{"compound": "Zr2C", "space_group": "P-31m", "method": "DFT-PBEsol", "lowest optical phonon at the zone centre (negative if imaginary) [cm⁻¹]": 71.50}
{"compound": "La2Sc3P4As", "space_group": "Imm2", "method": "DFT (r2SCAN)", "density of states within about 0.2 eV of the Fermi level [states/eV per atom]": 0.082}
{"compound": "Mo4Pt3Cu", "space_group": "Cmm2", "system": "on the lattice of Mo4Pt3Ag", "method": "DFT-PBEsol", "resistivity at 300 K [μΩ cm]": 35.6}
{"compound": "NbTeS", "space_group": "P2/m", "method": "HSEsol", "density of states within about 0.4 eV of the Fermi level [states/eV per atom]": 0.418}
{"compound": "TaMoPd2", "space_group": "Cmmm", "method": "DFT (r2SCAN)", "resistivity at 300 K [μΩ cm]": 17.7}
{"compound": "AlSiCN", "space_group": "P3m1", "system": "-1.5% biaxial strain in the (11-20) plane", "method": "DFT (LDA)", "energy relative to the unstrained cell [meV/atom]": 7.181, "mean in-plane stress, positive in tension [GPa]": -7.492}
{"compound": "Hf2NbSb", "space_group": "P4/mmm", "method": "HISS", "remark": "without LO-TO splitting", "highest zone-center phonon frequency [cm⁻¹]": 213}
{"compound": "Ta2CrIr", "space_group": "P4/mmm", "system": "at 16 GPa", "method": "TPSS", "density of states within about 0.2 eV of the Fermi level [states/eV per atom]": 0.615, "mean Fermi velocity [10⁵ m/s]": 4.074}